compound & space group & system & theory & remark & E_surf [J/m²] \\
\hline
Ag₁₆AuTa₁₅O₄₈(011̄2) surface & R3̄, No. 148 & - & DFT-r2SCAN & - & 0.99 \\
ScMo₃(111) surface & Fm3̄m, No. 225 & - & DFT-r2SCAN & - & 2.30 \\
Mg₃(SO₄)₂(SeO₄) & I4₁/amd, No. 141 & (110) facet & DFT-r2SCAN & - & 0.53 \\
CdIn₂Zr₂S₈(110) surface & Imm2, No. 44 & - & r²SCAN+rVV10 & - & 0.43 \\
TlSnSbO₆(101̄1) surface & P312, No. 149 & - & DFT-r2SCAN & may be polar & 1.06 \\
GaV₃O₉(111) surface & C2/c, No. 15 & - & DFT-r2SCAN & may be polar & 0.67 \\
SrCu9Al4 & I4/mcm & (112) surface & DFT-r2SCAN & - & 1.53 \\
TaFeAs(100) surface & F4̄3m, No. 216 & no spin & DFT-r2SCAN & - & 2.82 \\
TiHgGa₂(111) surface & P4/mmm, No. 123 & - & DFT-r2SCAN & - & 0.72 \\
Cs₂Cu₂ThS₄(010) surface & Pnnm, No. 58 & - & DFT-r2SCAN & - & 0.23 \\
ScNi₄As₂(0001) surface & R3̄m, No. 166 & no spin & DFT-r2SCAN & - & 1.28 \\
rock-salt silver iodide(211) surface & - & - & r²SCAN+rVV10 & perhaps lowered by a distortion & 0.30 \\